Computed values

We ran RPBE + transition-state theory with r2SCAN vibrations on a single calcium adatom on the calcium/silicon-terminated (001) face of CrB-structured CaSi (non-reconstructed surface) (remark: the same calculation in r2SCAN missed its lab check on pure metals' adatoms; this ideal face wouldn't be stable in equilibrium) and found that its log₁₀(D<sub>∥</sub> / cm² s⁻¹) of the defect at 300 °C, parallel to [100] is -8.7, its base-10 logarithm of the surface mass-transport coefficient δD in cm³ s⁻¹ in the [100] direction at 100 °C, stoichiometric material is -27.4, its base-10 logarithm of the surface mass-transport coefficient δD in cm³ s⁻¹ in the [100] direction at 300 °C, stoichiometric material is -21.6 and its base-10 logarithm of the surface mass-transport coefficient δD in cm³ s⁻¹ in the [100] direction at 400 °C, stoichiometric material is -19.9. We ran r2SCAN + transition-state theory with r2SCAN vibrations on the Al adatom on Al-terminated C2/m CuAl(11-1) (top atoms shifted to the lowest form found in the cut's own cell, cell with β = 125°) (remark: this method missed its lab check on pure metals' adatoms; its lowest form is Al vacancy plus 2 × Al adatom; a lower form of the defect may exist; this form of the face wouldn't be stable in equilibrium; the path runs obliquely to this direction) and found that its base-10 logarithm of the defect diffusion coefficient (cm²/s) across [1-10] at 300 °C is -8.7.